* amorphous indium-zinc oxide (1:1 In:Zn), O atom (bonded to 2 In and 2 Zn at 1.97 to 2.27 Å), sample 6, generated by quenching, no defect introduced: r2SCAN meta-GGA (remark: such values missed their lab check; a learned potential made the glass) quadrupole coupling C_Q of ¹⁷O 3.88 MHz, field-gradient asymmetry η 0.76
* InAl7N8 in Cm, Sc on In's site, an ordered alloy, with chemical potentials relative to the elements of -4.17 eV for Sc and 0 eV for In: r2SCAN with HSE06 band edges + a polaron self-interaction correction (remark: not checked against measurements) formation energy with Fermi level at valence band top (charge +1) 0.56 eV
* bare NiSi(010), in the setting Pnma, whose b is the shortest axis, O atom (bonded to C; O-C 1.16 Å; one of 3 alike) of intact adsorbed Ni(CO)4, coverage 0.89 per nm²: r2SCAN ΔSCF on r2SCAN+rVV10 geometries (remark: not checked against measurements; the thin slab distorts; the surface is metastable, as it has a lower form; partly dissociated, with a bond stretched by over 18%; at best metastable, as a reacted form is lower) core-level O 1s binding-energy shift (relative to O bonded to C in gaseous Ni(CO)4, after adding the adsorbate-free surface's work function) -3.62 eV, initial-state part of the O 1s shift (relative to O bonded to C in gaseous Ni(CO)4, after adding the adsorbate-free surface's work function) -0.48 eV, final-state (screening) part of the O 1s shift (relative to O bonded to C in gaseous Ni(CO)4, after adding the adsorbate-free surface's work function) -3.14 eV
* amorphous 4:1:1 indium-gallium-zinc oxide, O atom (bonded to 4 In; 2.35 Å from the defect) at an O vacancy (charge +2; the missing O was bonded to 4 In; nearest metals In at 2.0 Å, In at 2.3 Å, In at 2.5 Å, In at 2.6 Å and In at 3.1 Å): LAK on r2SCAN geometries (remark: such values missed their lab check; a learned potential made the glass; includes a lasting rearrangement of the glass) quadrupole coupling C_Q of ¹⁷O 1.71 MHz
* O-precovered Mo(110) (9.1 O per nm²) with adsorbed Mo(CH$_{2}$CHCHCH$_{2}$)$_{3}$, cell cross-section 1.75 nm^2: rev-vdW-DF2 longest C-H bond length within the adsorbate 1.16 Å
* silicon in Fd$\bar{3}$m, chromium replacing silicon at the Shockley partial of 30° character, Burgers vector 1/6⟨112⟩, line along ⟨110⟩, glide plane (111), core structure: glide set, with its core atoms paired along the line, one defect per 15.4 Å of line: HSE06 on r2SCAN geometries (remark: the same calculation in r2SCAN missed its lab check) binding energy to the dislocation (positive if they attract, Fermi level 0.16 eV above the valence band) 0.54 eV, binding energy to the dislocation (positive if they attract, Fermi level 1.11 eV above the valence band) 0.93 eV
* Co interstitial in a-As$_{2}$Se$_{3}$, q = 0, ensemble mean over amorphous models, lowest-energy site in each: PBEsol on r2SCAN geometries (remark: not checked against measurements; a learned potential made the glass; the guest binds to a flaw of the glass in some cells; this method may prefer other sites) solution energy (against bulk Co) 0.00 eV, solution energy (against a free Co atom) -5.82 eV
* wurtzite gallium nitride in P6$_{3}$mc, Ir in an interstitial position ($\mathrm{Ir_{i}}$), charge 0, spin 1/2, about Cs symmetry, nucleus: Ga with 2 N at 1.85 to 1.88 Å and 1 Ir at 2.21 Å, 2.21 Å from the atom with the most spin: DD-PBE0 on HSE06 geometries quadrupole coupling eQVzz/h of ⁶⁹Ga 120 MHz, net spin on the atom (in its Voronoi cell) -0.010 electrons